Simulation summary

Task: estimate the r²SCAN ΔSCF result for Li on Al's site in α-Al2O3 [R-3c] (charge -2, atom: O with 3 Al at 1.79 to 1.87 Å and 1 Li at 1.92 Å, 1.9 Å from the defect) (remark: such values missed their lab check).
Answer: core-level O 1s binding-energy shift (relative to the perfect crystal) -1.67 eV, initial-state part of the O 1s shift (relative to the perfect crystal) -1.80 eV and final-state (screening) part of the O 1s shift (relative to the perfect crystal) 0.13 eV

Q: What does HSE06 ΔSCF on r²SCAN geometries give for an O atom (of a hydroxyl; neighbours Zn at 2.00 Å (which has 4 O), In at 2.13 Å (6 O), In at 2.22 Å (6 O); H at 1.026 Å; 1.03 Å from the defect) at interstitial H (charge +1; as a hydroxyl; nearest metals Zn at 2.2 Å, Zn at 2.6 Å, In at 2.6 Å, In at 2.7 Å and In at 2.8 Å) in a-InGaZnO (In:Ga:Zn = 4:2:3) (remark: a learned potential made the glass; without the cell's charged background, about 0.2 eV higher per unit of positive charge)?
A: The core-level O 1s binding-energy shift (relative to its element's mean in the defect-free film) is 1.31 eV.

Task: estimate the HSE06 ΔSCF on r²SCAN geometries result for an O atom (neighbours Ga at 1.84 Å (which has 4 O), Ga at 1.88 Å (5 O), Ga at 1.95 Å (3 O); 3.14 Å from the defect) at an O vacancy holding one H (charge -1; as H on metal; the missing O was bonded to 3 Ga; nearest metals Ga at 1.6 Å, Ga at 1.6 Å, Ga at 2.1 Å, Ga at 3.3 Å and Ga at 3.4 Å) in Ga2O3 (amorphous) (remark: not checked against measurements; a learned potential made the glass; metals trap two of the electrons, and in HSE06 such forms are almost never as stable as charge +1; without the cell's charged background, about 0.2 eV higher per unit of positive charge).
Answer: core-level O 1s binding-energy shift (relative to its element's mean in the defect-free film) 0.43 eV

Q: What does r²SCAN ΔSCF on HSE06 geometries give for an O atom (bonded to 2 Al at 1.73 to 1.78 Å and 1 Zn at 2.10 Å; 2.6 Å from the defect's centre; 0.2 Å into the amorphous InGaZn4O7 from the interface) at C on O's site with added H (charge -1; 1.6 Å into the amorphous InGaZn4O7 from the interface) in a stack of bilayer of a-Al2O3 on top of a-InGaZn4O7 (remark: atoms' shifts narrowly missed their lab check; one small model of the interface; a lower structure may be missing)?
A: The core-level O 1s binding-energy shift (relative to the same atom without the defect) is -0.67 eV.

Q: What does LAK ΔSCF on r²SCAN geometries give for an O atom (neighbours Zn at 2.06 Å (which has 4 O), In at 2.11 Å (5 O), In at 2.13 Å (5 O), In at 2.15 Å (6 O); 2.65 Å from the defect) at an O vacancy holding one H (charge +1; as H on metal; the missing O was bonded to 3 In and 1 Zn; nearest metals Zn at 2.0 Å, In at 2.2 Å, In at 2.2 Å, In at 2.7 Å and Zn at 3.3 Å) in a-InZnO (In:Zn = 1:1) (remark: not checked against measurements; a learned potential made the glass; without the cell's charged background, about 0.2 eV higher per unit of positive charge)?
A: The core-level O 1s binding-energy shift (relative to its element's mean in the defect-free film) is 0.31 eV.

Q: What does HSE06 ΔSCF give for an O atom (bonded to 2 Si at 1.61 to 1.63 Å with an angle of 143°; 4.8 Å from the defect's centre; 3.2 Å into the amorphous SiO2 from the interface at the Ga face (0001) of GaN) at an O vacancy (charge 0; 1.2 Å into the amorphous SiO2 from the interface at the Ga face (0001) of GaN) in a stack of polar-oriented GaN with SiO2 overlayers (remark: atoms' shifts narrowly missed their lab check; one small model of the interface)?
A: The core-level O 1s binding-energy shift (relative to the mean line inside the amorphous SiO2 without the defect) is -0.18 eV.

Task: estimate the r²SCAN ΔSCF result for an O atom (neighbours Zn at 1.91 Å (which has 3 O), Zn at 1.97 Å (4 O), In at 2.15 Å (5 O), Zn at 2.19 Å (5 O)) in a-InGaZnO (In:Ga:Zn = 2:1:1) (pristine, quenched model 7) (remark: not checked against measurements; a learned potential made the glass).
Answer: core-level O 1s binding-energy shift (relative to its element's mean in the defect-free film) 0.19 eV

Task: estimate the LAK ΔSCF on r²SCAN geometries result for an O atom (neighbours Ga at 1.85 Å (which has 4 O), Zn at 1.98 Å (4 O), Zn at 2.00 Å (4 O), Zn at 2.29 Å (4 O); 2.15 Å from the defect) at an O vacancy (charge +2; the missing O was bonded to 1 Ga and 2 Zn; nearest metals Zn at 1.9 Å, Zn at 2.0 Å, Ga at 2.2 Å, Zn at 3.3 Å and Ga at 3.5 Å) in amorphous InGaZnO4 of low density (5.24 g/cm³) (remark: not checked against measurements; a learned potential made the glass; without the cell's charged background, about 0.2 eV higher per unit of positive charge).
Answer: core-level O 1s binding-energy shift (relative to its element's mean in the defect-free film) 0.80 eV

Q: What does r²SCAN ΔSCF on HSE06 geometries give for an O atom (bonded to 1 Si at 1.64 Å and 1 As at 1.80 Å with an angle of 134°; bonded to the added As; 1.9 Å into the amorphous SiO2 from the interface) at a Si dangling bond (backed by three O) with As in place of the Si (charge 0; 3.0 Å into the amorphous SiO2 from the interface) in a stack of SiO2 film on the Si(001) substrate (remark: atoms' shifts narrowly missed their lab check; one small model of the interface)?
A: The core-level O 1s binding-energy shift (relative to the mean line inside the amorphous SiO2 without the defect) is -1.15 eV.

Task: estimate the HSE06 ΔSCF on r²SCAN geometries result for an O atom (of a hydroxyl; neighbours Zn at 2.08 Å (which has 5 O), In at 2.27 Å (6 O), In at 2.31 Å (4 O); H at 0.976 Å; 0.98 Å from the defect) at interstitial H (charge -1; as a hydroxyl; nearest metals Zn at 2.3 Å, In at 2.4 Å, In at 2.7 Å, In at 2.8 Å and In at 3.0 Å) in a-InGaZnO (In:Ga:Zn = 3:1:2) (remark: a learned potential made the glass; metals trap two of the electrons, and in HSE06 such forms are almost never as stable as charge +1; includes a lasting rearrangement of the glass; without the cell's charged background, about 0.2 eV higher per unit of positive charge).
Answer: core-level O 1s binding-energy shift (relative to its element's mean in the defect-free film) 1.80 eV

Task: estimate the r²SCAN ΔSCF on HSE06+D3(BJ) geometries result for an O atom (bonded to 3 Hf at 1.96 to 2.19 Å; 2.3 Å from the defect's centre; 1.7 Å into the amorphous HfO2 from the interface) at an O vacancy (charge +2; 2.1 Å into the amorphous HfO2 from the interface) in a stack of amorphous HfO2 on single-layer MoS2 (remark: atoms' shifts narrowly missed their lab check; one small model of the interface).
Answer: core-level O 1s binding-energy shift (relative to the same atom without the defect) 1.07 eV

Q: What does PBEsol ΔSCF on r²SCAN+rVV10 geometries give for an O atom (bonded to H and C, and to Ru of the surface; donating an H bond to O) of intact adsorbed acetylacetone (enol) on bare Ru(0001) surface (θ = 0.99 nm⁻²) (remark: not checked against measurements)?
A: The core-level O 1s binding-energy shift (relative to O bonded to H and C in gaseous Hacac, after adding the adsorbate-free surface's work function) is -0.85 eV.

Q: What does r²SCAN ΔSCF on HSE06 geometries give for an O atom (bonded to 1 H at 0.97 Å, 1 Hf at 2.08 Å and 1 Zr at 2.20 Å; bonded to the added H; 3.2 Å into the orthorhombic Hf0.5Zr0.5O2 from the interface) at interstitial H (charge +1; 2.2 Å into the orthorhombic Hf0.5Zr0.5O2 from the interface) in a stack of orthorhombic Hf0.5Zr0.5O2(100)/amorphous SiO2 stack (remark: atoms' shifts narrowly missed their lab check; one small model of the interface; the alloy is an ordered stand-in)?
A: The core-level O 1s binding-energy shift (relative to the mean line inside the orthorhombic Hf0.5Zr0.5O2 without the defect) is 1.44 eV.

Task: estimate the r²SCAN ΔSCF result for an O atom (neighbours Ga at 1.83 Å (which has 4 O), Ga at 1.95 Å (5 O), In at 2.21 Å (6 O); 3.92 Å from the defect) at an O vacancy (charge 0; the missing O was bonded to 2 In, 1 Ga and 1 Zn; nearest metals Zn at 1.5 Å, In at 1.9 Å, Ga at 2.5 Å, In at 2.6 Å and Zn at 3.1 Å) in a-InGaZnO (In:Ga:Zn = 2:1:2) (remark: not checked against measurements; a learned potential made the glass).
Answer: core-level O 1s binding-energy shift (relative to its element's mean in the defect-free film) -0.13 eV

Task: estimate the HSE06 ΔSCF on r²SCAN geometries result for interstitial O in monoclinic ZrO2 [P21/c] (charge 0, on the O site with 3 Zr at 2.05 to 2.16 Å, atom: O with 1 O at 1.48 Å and 3 Zr at 2.17 to 2.30 Å, bonded to the defect's own O) (remark: such values missed their lab check).
Answer: core-level O 1s binding-energy shift (relative to the same site in the perfect crystal) 2.82 eV and core-level O 1s binding-energy shift (relative to the mean over O's sites in the perfect crystal) 2.57 eV

Task: estimate the r²SCAN ΔSCF on HSE06 geometries result for an O atom (bonded to 2 Al at 1.72 to 1.83 Å and 1 Zn at 1.92 Å; 0.6 Å into the amorphous Al2O3 from the interface) in a stack of bilayer of a-Al2O3 on top of a-In3GaZn2O8 (remark: atoms' shifts narrowly missed their lab check; one small model of the interface; includes this model's interface dipole).
Answer: core-level O 1s binding-energy shift (relative to the mean line inside the amorphous In3GaZn2O8) 0.47 eV

Task: estimate the PBEsol ΔSCF on HSE06 geometries result for an O atom (bonded to 1 Ga at 1.77 Å and 1 Hf at 1.93 Å with an angle of 137°; 1.0 Å into the amorphous HfO2 from the interface) in a stack of HfO2 on Ga-terminated GaAs(001) (remark: atoms' shifts narrowly missed their lab check; one small model of the interface).
Answer: core-level O 1s binding-energy shift (relative to the mean line inside the amorphous HfO2) -0.76 eV, initial-state part of the O 1s shift (relative to the mean line inside the amorphous HfO2) -0.52 eV and final-state (screening) part of the O 1s shift (relative to the mean line inside the amorphous HfO2) -0.24 eV

Task: estimate the HSE06 ΔSCF on r²SCAN geometries result for Y-site Sn (Sn_Y) in C-type yttrium oxide (charge -1, on the Y site with 6 O at 2.28 Å, atom: O with 3 Y at 2.17 to 2.27 Å and 1 Sn at 2.55 Å, 2.5 Å from the defect) (remark: such values missed their lab check).
Answer: core-level O 1s binding-energy shift (relative to the perfect crystal) -0.80 eV

Task: estimate the HSE06 ΔSCF result for an O atom (bonded to 2 Si at 1.64 to 1.69 Å with an angle of 144°; 3.4 Å from the defect's centre; 1.2 Å into the amorphous SiO2 from the Si/SiO2 interface at the channel's lower face) at a Si dangling bond (backed by three Si) (charge 0; spin moment 1 μB; 0.5 Å into the Si from the Si/SiO2 interface at the channel's lower face) in a stack of HfO2/nitrided SiO2 bilayer on a (001)-oriented silicon substrate (remark: atoms' shifts narrowly missed their lab check; one small model of the interface; the mean of any spin-split line).
Answer: core-level O 1s binding-energy shift (relative to the same atom without the defect) 0.00 eV

Q: What does r²SCAN ΔSCF give for an O atom (bonded to 1 Ti at 1.90 Å and 2 Hf at 2.02 to 2.04 Å; 1.8 Å into the monoclinic HfO2(001) from the electrode's outer plane) in a stack of monoclinic HfO2(001) film with Ti3AlC(001) top and bottom electrodes (remark: atoms' shifts narrowly missed their lab check; one small model of the interface; the stack's own moments are left out; the shift's zero is unsure by a few tenths of an eV)?
A: The core-level O 1s binding-energy shift (relative to the mean line 3 to 5.5 Å from the metal in the monoclinic HfO2(001)) is -0.72 eV.

Q: What does r²SCAN ΔSCF on HSE06 geometries give for an O atom (bonded to 1 Si at 1.66 Å and 1 Al at 1.82 Å with an angle of 129°; 1.1 Å into the amorphous Si3N4 from the interface) in a stack of amorphous Al2O3 on amorphous Si3N4 (remark: atoms' shifts narrowly missed their lab check; one small model of the interface; the band offset between the layers probably has the wrong sign)?
A: The core-level O 1s binding-energy shift (relative to the mean line inside the amorphous Al2O3) is -1.43 eV.

Task: estimate the PBEsol ΔSCF on r²SCAN geometries result for Hf on Si's site next to interstitial H in alpha-quartz SiO2 [P3221] (charge +1, atom: O with 1 H at 1.00 Å, 1 Si at 1.71 Å and 1 Hf at 2.09 Å, 1.0 Å from the defect) (remark: such values missed their lab check).
Answer: core-level O 1s binding-energy shift (relative to the perfect crystal) 2.93 eV

Q: What does RPBE ΔSCF on r²SCAN+rVV10 geometries give for an O atom (in O2S; bonded to S, and to Cu of the surface; one of 2 alike) of reacted SO2Cl2 (split into O2S (on Cu) and 2 × Cl (on Cu)) on bare Cu(111) surface (θ = 1.14 nm⁻²) (remark: not checked against measurements; other products may be lower)?
A: The core-level O 1s binding-energy shift (relative to O bonded to S in gaseous SO2Cl2, after adding the adsorbate-free surface's work function) is -3.99 eV.

Q: What does r²SCAN ΔSCF give for an O atom (neighbours Ga at 1.84 Å (which has 4 O), Ga at 1.88 Å (5 O), In at 2.24 Å (5 O); 3.86 Å from the defect) at an O vacancy (charge +2; the missing O was bonded to 2 In and 1 Ga; nearest metals In at 2.1 Å, In at 2.7 Å, Ga at 3.0 Å, Ga at 3.1 Å and Ga at 3.2 Å) in a-InGaO (In:Ga = 1:1) (remark: not checked against measurements; a learned potential made the glass; includes a lasting rearrangement of the glass; without the cell's charged background, about 0.2 eV higher per unit of positive charge)?
A: The core-level O 1s binding-energy shift (relative to its element's mean in the defect-free film) is -0.01 eV.

Q: What does LAK ΔSCF on r²SCAN geometries give for the O atom (of those within 4 Å) whose 1s level changes most at an O vacancy holding two H (charge 0) in a-InGaZnO (In:Ga:Zn = 1:1:4) (remark: not checked against measurements; a learned potential made the glass; some sites include a lasting rearrangement of the glass)?
A: The core-level O 1s binding-energy shift (relative to its element's mean in the defect-free film, mean over 4 sites) is -0.01 eV, the core-level O 1s binding-energy shift (relative to its element's mean in the defect-free film, lowest of 4 sites) is -0.41 eV, the core-level O 1s binding-energy shift (relative to its element's mean in the defect-free film, highest of 4 sites) is 0.45 eV and the scatter (1σ) of the core-level O 1s binding-energy shift (over 4 sites) is 0.36 eV.

Task: estimate the LAK ΔSCF on r²SCAN geometries result for an O atom (neighbours Ga at 1.82 Å (which has 4 O), Ga at 1.88 Å (4 O), Ga at 2.04 Å (4 O); 2.3 Å from the defect) at an O vacancy (charge 0; the missing O was bonded to 3 Ga; nearest metals Ga at 1.5 Å, Ga at 1.6 Å, Ga at 2.2 Å, Ga at 3.5 Å and Ga at 3.9 Å) in a-InGaO (In:Ga = 1:5) (remark: not checked against measurements; a learned potential made the glass).
Answer: core-level O 1s binding-energy shift (relative to its element's mean in the defect-free film) 0.05 eV

Q: What does HSE06 ΔSCF on r²SCAN geometries give for the Mg–Li complex (Mg_Zn–Li_Zn) in wurtzite zinc oxide [P63mc] (charge -1, atom: O with 1 Mg at 1.92 Å, 2 Zn at 1.92 Å and 1 Li at 1.98 Å, 1.9 Å from the defect) (remark: such values missed their lab check)?
A: The core-level O 1s binding-energy shift (relative to the perfect crystal) is -1.16 eV.

Q: What does r²SCAN ΔSCF give for an O atom (neighbours Zn at 2.02 Å (which has 4 O), Zn at 2.04 Å (4 O), In at 2.12 Å (5 O), Zn at 2.21 Å (5 O); 2.69 Å from the defect) at an O vacancy (charge +2; the missing O was bonded to 2 In and 1 Zn; nearest metals Zn at 2.1 Å, In at 2.2 Å, In at 2.3 Å, In at 3.3 Å and Zn at 3.5 Å) in amorphous In-Ga-Zn oxide (In:Ga:Zn = 2:1:3) (remark: not checked against measurements; a learned potential made the glass; without the cell's charged background, about 0.2 eV higher per unit of positive charge)?
A: The core-level O 1s binding-energy shift (relative to its element's mean in the defect-free film) is 0.04 eV.

Task: estimate the HSE06 ΔSCF result for an O atom (bonded to 3 Al at 1.72 to 1.83 Å; 4.7 Å into the amorphous Al2O3 from the interface) in a stack of bilayer of a-Al2O3 on top of a-SiO2 (remark: atoms' shifts narrowly missed their lab check; one small model of the interface).
Answer: core-level O 1s binding-energy shift (relative to the mean line inside the amorphous Al2O3) -0.61 eV

Task: estimate the PBEsol ΔSCF on r²SCAN geometries result for the C–Al complex (C_O–Al_In) in bixbyite indium oxide [Ia-3] (charge +2, on the In site with 6 O at 2.13 to 2.23 Å, atom: O with 1 C at 1.29 Å and 2 In at 2.26 to 2.40 Å, 1.3 Å from the defect) (remark: such values missed their lab check; less sure, as charge may have moved towards the hole).
Answer: core-level O 1s binding-energy shift (relative to the perfect crystal) 2.89 eV

Task: estimate the r²SCAN ΔSCF result for an O atom (neighbours In at 2.00 Å (which has 5 O), In at 2.07 Å (5 O), In at 2.10 Å (6 O)) in a-InGaO (In:Ga = 3:1) (pristine, quenched model 2) (remark: not checked against measurements; a learned potential made the glass).
Answer: core-level O 1s binding-energy shift (relative to its element's mean in the defect-free film) -0.18 eV

Task: estimate the LAK ΔSCF on r²SCAN geometries result for an O atom (bonded to 1 Al at 2.00 Å and 5 Ti at 2.23 to 2.38 Å; bonded to the added Al; in the electrode's outer plane) at Al on N's site (2.0 Å into the monoclinic ZrO2(010) from the electrode's outer plane) in a stack of TiN(001)/m-ZrO2(010)/TiN(001) stack with 5.5 extra O atoms per nm² (remark: atoms' shifts narrowly missed their lab check; one small model of the interface; includes a wider rearrangement of the stack; atoms move off their sites; the shift's zero is unsure by a few tenths of an eV).
Answer: core-level O 1s binding-energy shift (relative to the mean line 3 to 5.5 Å from the metal in the monoclinic ZrO2(010) without the defect) 0.43 eV